First-principles data

At the DFT-PBEsol level, Ga₂Al₃O₈ in C2/m shows a lowest zone-center optical phonon frequency (negative if imaginary) of 155.3 1/cm.

According to DFT-PBEsol, In3AlN2P2 in Amm2 has a formation enthalpy of -0.12 eV/atom.

According to PET-OMAD-S (machine-learned potential), NbIr in P4/mmm (+1.6% biaxial strain in the (110) plane, other dimensions held) (remark: without LO-TO splitting) has a highest Γ-point phonon frequency of 188 1/cm.

According to r²SCAN+SOC, PtRhCuAl3 in I4/mmm has a formation enthalpy of -0.79 eV/atom.